Calculated properties

PBE+D3(BJ) predicts that CuTlSe2 (1 1 0) (I-42d) (slab thickness = 6.2 Å) has an E_vac − E_VBM of 4.94 eV.